RPBE//rev-vdW-DF2 gives cyclo[CCCH$_2$CH$_2$CCCH$_2$CH](ads) → CCH$_2$CH$_2$CCCH$_2$CHC(ads) on Ru(0001) a reaction barrier measured from the adsorbed reactant of 0.41 eV.

r2SCAN+rVV10//rev-vdW-DF2 gives the reaction MoCpN(CO)2* → MoN(CO)2* + (Cp)* on Mo(110) (remark: the same calculation in rev-vdW-DF2 missed its lab check; only an estimate, as no saddle converged) a reaction barrier measured from the adsorbed reactant of 2.35 eV.

optB88-vdW//rev-vdW-DF2 predicts that the reaction SiH2Cl* → SiH2* + Cl* on Si-terminated tetragonal WSi2(112) (remark: the same calculation in rev-vdW-DF2 missed its lab check) has a reaction barrier measured from the adsorbed reactant of 0.57 eV.

r2SCAN+rVV10//rev-vdW-DF2 predicts that CCHCHCCHCHC* dissociation to CCHCHCCHCC* + H* at the (211) surface of rhodium (remark: the same calculation in rev-vdW-DF2 missed its lab check; the slab's lower magnetic state isn't used) has a reaction barrier measured from the adsorbed reactant of 1.23 eV.